When CsSr2AsI2 in P-6m2 is calculated with PET-OMAD-S (machine-learned potential), the lowest optical phonon frequency at Γ (imaginary shown as negative) is 41.85 cm-1. When SiGe in R-3m (-2% biaxial strain in the (0001) plane) is calculated with SevenNet-l3i5 (machine-learned potential), the lowest optical phonon frequency at Γ (imaginary shown as negative) is 99.80 cm-1. We ran Tersoff (force field) on wurtzite gallium monoarsenide in P6_3mc (-0.8% uniaxial deformation along [1-100]) and found that its lowest optical phonon frequency at Γ (imaginary shown as negative) is 94.56 cm-1. When WMoS4 in P-6m2 (under 0.5 GPa) is calculated with SevenNet-0+D3(BJ) (machine-learned potential), the lowest optical phonon frequency at Γ (imaginary shown as negative) is 29.95 cm-1. We ran GGA-PBE on yttrium sesquioxide (Y2O3) in R-3c and found that its lowest optical phonon frequency at Γ (imaginary shown as negative) is 143.5 cm-1, its average electronic part of the relative permittivity is 4.140, its orientationally averaged refractive index in the long-wavelength limit is 2.035 and its optical anisotropy Δn (ne − no) is -0.058. In experiments on Y2O3 (Ia-3), the electronic permittivity is 3.7 (square of refractive index). In experiments on Y2O3 (cubic, Ia-3), the refractive index is 1.859 (ceramic, at 4000 nm). When a two-dimensional (2D) nanosheet of tungsten(IV) selenide (WSe2) (under an in-plane biaxial strain of +0.5%) is calculated with GFN1-xTB (tight binding), the lowest optical phonon frequency at Γ (imaginary shown as negative) is 179.6 cm-1. We ran GGA-PBEsol on iridium monosilicide (IrSi) in P2_13 (+1% uniaxial deformation along [001], cell otherwise fixed) and found that its lowest optical phonon frequency at Γ (imaginary shown as negative) is 111.9 cm-1. We ran GGA-PBEsol on Al2Ru in Fm-3m and found that its lowest optical phonon frequency at Γ (imaginary shown as negative) is 264.1 cm-1.